formula & system & method & remark & result \\
\hline
amorphous form of InGaZnO₄ & O atom (bonded to 3 In and 1 Ga; 3.15 Å from the defect) at an O vacancy holding two H (charge 0; as two H on metals; the missing O was bonded to 1 In and 2 Ga; nearest metals Ga at 2.0 Å, Ga at 2.0 Å, In at 2.4 Å, Zn at 2.9 Å and Zn at 3.0 Å) & HSE06 on r²SCAN geometries & such values missed their lab check; a learned potential made the glass & ¹⁷O QCC (C_Q) 2.74 MHz \\
alpha-quartz SiO₂ & Si vacancy (VSi), M_tot = 0 μ_B at q = 0, M_tot = 1 μ_B at q = -1, metastable state at q = -1 & DFT-HSE06 & a lower electronic state was found; one charge is never the lowest (negative U); such energies were too low in their lab check & Franck-Condon photoionization energy for electron release from charge -1 7.06 eV; vertical PL energy, valence band hole captured by the defect at q = -1 0.76 eV \\